DFT results

BaRuIrSi₂ in I4̄m2 / r2SCAN / occupation n_3p per Si atom: 2.9 / band center ε_3p − EF of occupied Si states: -3.34 eV
LaRh3B2 in P6/mmm / r2SCAN / occupation n_2p per B atom: 2.4 / band center ε_2p − EF of occupied B states: -4.11 eV
AlCr₂VS₆ in R3 / r2SCAN / occupation n_3p per Al atom: 1.7 / occupation n_3d per Cr atom: 4.7 / occupied Cr 3d band center relative to the valence band maximum: -2.45 eV / occupation n_3d per V atom: 3.6 / occupied V 3d band center relative to the valence band maximum: -1.90 eV / occupation n_3p per S atom: 4.7
LiAsI₄ in C2/c / r2SCAN+rVV10 / occupation n_4s per As atom: 2.0 / occupied As 4s band center relative to the valence band maximum: -10.07 eV / occupation n_4p per As atom: 2.7 / occupation n_5p per I atom: 5.3 / occupied I 5p band center relative to the valence band maximum: -1.54 eV
VFeRuGe in F4̄3m / r2SCAN / occupation n_4s per Ge atom: 1.3 / band center ε_4s − EF of occupied Ge states: -10.42 eV / occupation n_4p per Ge atom: 3.1 / band center ε_4p − EF of occupied Ge states: -4.77 eV
CaMgCu₂Si₂ in P3̄m1 / r2SCAN / occupation n_3d per Cu atom: 9.7 / band center ε_3d − EF of occupied Cu states: -3.71 eV / occupation n_3p per Si atom: 3.8 / band center ε_3p − EF of occupied Si states: -2.89 eV
Ag₃BS₄ in Pmn2₁ / r2SCAN / occupation n_4d per Ag atom: 9.7 / band center ε_4d − EF of occupied Ag states: -3.78 eV / occupation n_2p per B atom: 2.3 / occupation n_3p per S atom: 4.6 / band center ε_3p − EF of occupied S states: -3.16 eV
ScNiGaN in P4/nmm / r2SCAN / occupation n_3d per Sc atom: 1.5 / band center ε_3d − EF of occupied Sc states: -3.77 eV / occupation n_3d per Ni atom: 8.9 / band center ε_3d − EF of occupied Ni states: -1.88 eV / occupation n_4s per Ga atom: 1.2 / band center ε_4s − EF of occupied Ga states: -7.14 eV
CrGeVO6 in P42nm / r2SCAN+U / occupation n_3d per Cr atom: 4.0 / occupied Cr 3d band center relative to the valence band maximum: -2.35 eV / occupation n_4s per Ge atom: 0.6 / occupied Ge 4s band center relative to the valence band maximum: -8.47 eV / occupation n_4p per Ge atom: 0.9 / occupied Ge 4p band center relative to the valence band maximum: -5.76 eV
Ca₂AuSn in Amm2 / r2SCAN / occupation n_5d per Au atom: 9.8 / band center ε_5d − EF of occupied Au states: -4.30 eV / occupation n_5s per Sn atom: 1.7 / band center ε_5s − EF of occupied Sn states: -7.04 eV / occupation n_5p per Sn atom: 3.9 / band center ε_5p − EF of occupied Sn states: -1.67 eV
Ca₂HfO₄ in Pbca / r2SCAN / occupation n_5d per Hf atom: 1.8 / occupied Hf 5d band center relative to the valence band maximum: -2.56 eV / occupation n_2p per O atom: 5.2 / occupied O 2p band center relative to the valence band maximum: -1.40 eV
Mg2NbRh2 in Cmmm / r2SCAN / occupation n_4d per Nb atom: 4.1 / band center ε_4d − EF of occupied Nb states: -2.97 eV / occupation n_4d per Rh atom: 8.5 / band center ε_4d − EF of occupied Rh states: -2.92 eV
LiMn₂SnO₆ in P1 / r2SCAN+U / occupation n_2p per O atom: 5.0 / occupied O 2p band center relative to the valence band maximum: -3.64 eV
MoPt₅ in Cmmm / r2SCAN / occupation n_4d per Mo atom: 5.1 / band center ε_4d − EF of occupied Mo states: -3.57 eV / occupation n_5d per Pt atom: 8.9 / band center ε_5d − EF of occupied Pt states: -3.80 eV
SrNi4Sb2 in R-3m / r2SCAN / occupation n_3d per Ni atom: 9.0 / band center ε_3d − EF of occupied Ni states: -1.77 eV / occupation n_5s per Sb atom: 1.6 / band center ε_5s − EF of occupied Sb states: -10.30 eV / occupation n_5p per Sb atom: 4.0 / band center ε_5p − EF of occupied Sb states: -3.85 eV
Ba2MgZn4Ge3 in P-4m2 / r2SCAN / occupation n_4p per Ge atom: 4.1 / band center ε_4p − EF of occupied Ge states: -2.49 eV